Calculated properties

DFT (r2SCAN) predicts that the recoil ejection of B from the surface of freestanding monolayer h-BN (θ = 25° from the outward normal, φ random over open azimuths, highest atom B with 3 B-N surface bonds, 4.06 nm² cell, T = 0 K) has an average B-N bond length to the surface before the kick of 1.44 Å, a Bader charge on the kicked B atom before the kick of 2.22 e and an average net atomic charge (Bader) per N atom bonded to it before the recoil is applied of -2.22 e.